Simulation summary

Formula, Symmetry, Case, Method, Remark, Result
baddeleyite-type HfO2, -, "F_i–H_i center, net spin 1 μB at charge -1 and 0 μB at charge -2, in a metastable form at charge -1", DD-r²SCAN, one charge is never the lowest (negative U); the pair isn't bound at some charges, ΔQ (-1/-2) 3.44 amu^½ Å; maximum atomic displacement between charge states -1 and -2 0.44 Å
4H-SiC, -, "Ag_Si defect, on the hexagonal site of Si, net spin 1 μB at charge -2 and 0 μB at charge -3, in a metastable form at charge -3", r2SCAN, -, ΔQ (-2/-3) 0.54 amu^½ Å; maximum atomic displacement between charge states -2 and -3 0.04 Å
c-Si, -, "Al_Si–v_Si center, net spin 1 μB at charge 0 and 2 μB at charge -1", DD-r²SCAN, the spin is unsure, ΔQ (0/-1) 1.18 amu^½ Å; maximum atomic displacement between charge states 0 and -1 0.12 Å
α-quartz SiO2, P3221, "Mg on Si's site, net spin 1 μB at charge -1 and 0 μB at charge -2", HISS, -, ΔQ (-1/-2) 2.48 amu^½ Å; maximum atomic displacement between charge states -1 and -2 0.23 Å
wurtzite GaN, -, "Sb_Ga defect, net spin 0 μB at charge +2 and 1 μB at charge +1", HSE06, -, ΔQ (+2/+1) 1.57 amu^½ Å; maximum atomic displacement between charge states +2 and +1 0.15 Å
InGaZnO4, P2/m, "Ga on Zn's site next to a vacancy of O, with its cations ordered, on the O site with 3 In + 1 Zn neighbours at a mean 2.12 Å, net spin 1 μB at charge +2 and 0 μB at charge +1, in a metastable form at charge +1", DD-r²SCAN, one charge is never the lowest (negative U); the pair isn't bound at some charges, ΔQ (+2/+1) 7.75 amu^½ Å; maximum atomic displacement between charge states +2 and +1 0.85 Å
beta-Si3N4, -, "Ta_Si defect, net spin 1 μB at charge -2 and 0 μB at charge -3", HSE06, -, ΔQ (-2/-3) 6.25 amu^½ Å; maximum atomic displacement between charge states -2 and -3 0.80 Å
"O vacancy in the interface region of SiO2 on Si(001), model 2", -, "0.2 Å into the amorphous SiO2 from interface 1, at a site bonded to 2 Si", HSE06, one site in one model; one charge is only metastable; not converged with the cell's size; this method missed its lab check; includes rebonding, ΔQ (+2/0) 15.0 amu^½ Å
sapphire (Al2O3), -, "Ga_Al defect, net spin 1 μB at charge -1 and 0 μB at charge -2", HSE06, one charge is never the lowest (negative U), ΔQ (-1/-2) 2.77 amu^½ Å; maximum atomic displacement between charge states -1 and -2 0.26 Å
N2 O1 Si2, "Cmc2_1, no. 36", "v_Si defect, net spin 1 μB at charge +1 and 0 μB at charge 0", r2SCAN, -, ΔQ (+1/0) 1.82 amu^½ Å; maximum atomic displacement between charge states +1 and 0 0.31 Å
zinc blende SiGe, -, "C_i defect, an ordered alloy, net spin 0 μB at charge 0 and 1 μB at charge -1", HISS, -, ΔQ (0/-1) 2.10 amu^½ Å; maximum atomic displacement between charge states 0 and -1 0.22 Å
diamond-cubic Ge, -, "Se_Ge defect, net spin 1 μB at charge +1 and 0 μB at charge 0", r2SCAN, depends on the cell's size, ΔQ (+1/0) 0.34 amu^½ Å; maximum atomic displacement between charge states +1 and 0 0.01 Å
monoclinic ZrO2, -, "Os_Zr defect, net spin 2 μB at charge +2 and 3 μB at charge +1", r2SCAN, -, ΔQ (+2/+1) 4.47 amu^½ Å; maximum atomic displacement between charge states +2 and +1 0.47 Å